First-principles data

HSE06 predicts that neutral $\mathrm{Vac_{Zn}}$ in ordered Cd$_{0.5}$Zn$_{1.5}$SnO$_4$ (R$\bar{3}$m) (28-atom cell, from the pure elements) (remark: doubtful: it includes the strain energy of another functional's geometry) has a formation enthalpy of 7.50 eV.
r2SCAN predicts that a neutral Se vacancy (site 7 of 9) in Pt5SSe9 (P3m1) (45-atom cell, from the pure elements) (remark: doubtful: it includes the strain energy of another functional's geometry) has a formation enthalpy of 1.79 eV.
PBEsol gives neutral $\mathrm{Al_{Hf}}$ in ordered HfGa$_{0.5}$Al$_{1.5}$ (R$\bar{3}$m) (24-atom cell, from the pure elements) a formation enthalpy of 1.77 eV.
r²SCAN+SOC gives neutral $\mathrm{Sb_{i}}$ in ordered Sn$_3$SbTe$_{0.5}$Se$_{1.5}$ (P$\bar{1}$) (36-atom cell, from the pure elements) (remark: doubtful: it includes the strain energy of another functional's geometry) a formation enthalpy of 1.00 eV.
PBEsol predicts that neutral $\mathrm{Vac_{In}}$ in GeI$_3$In (Cmcm) (30-atom cell, from the pure elements) has a formation enthalpy of 0.99 eV.
LDA gives neutral $\mathrm{Vac_{Ta}}$ in Nb$_2$Si$_2$Ta (P4/mbm) (30-atom cell, from the pure elements) a formation enthalpy of 2.26 eV.
r2SCAN predicts that neutral $\mathrm{Vac_{Pt}}$ (site 4 of 4) in Al$_9$CuNiPt$_4$ (P1) (45-atom cell, from the pure elements) has a formation enthalpy of 3.76 eV.
HSE06 gives neutral $\mathrm{Vac_{Ge}}$ (site 13 of 14) in CGe$_{14}$Sn (P3m1) (48-atom cell, from the pure elements) (remark: doubtful: it includes the strain energy of another functional's geometry) a formation enthalpy of 1.52 eV.
rMS-RPBEl predicts that a neutral S vacancy (site 1 of 4) in Zr2NbMoS8 (Imm2) (24-atom cell, from the pure elements) (remark: doubtful: it includes the strain energy of another functional's geometry) has a formation enthalpy of 2.32 eV.
HSE06 gives neutral $\mathrm{Vac_{Tl}}$ in F$_6$LiScTl$_2$ (Fm$\bar{3}$m) (40-atom cell, from the pure elements) (remark: doubtful: it includes the strain energy of another functional's geometry) a formation enthalpy of 3.47 eV.
r2SCAN gives neutral $\mathrm{Li_{i}}$ in SrTe$_2$ (I4/mcm) (48-atom cell, Te-rich) a formation enthalpy of -0.32 eV.
HSE06 predicts that neutral $\mathrm{Vac_{Pd}}$ in La$_2$MgPd$_2$ (P4/mbm) (30-atom cell, from the pure elements) (remark: doubtful: it includes the strain energy of another functional's geometry) has a formation enthalpy of 1.97 eV.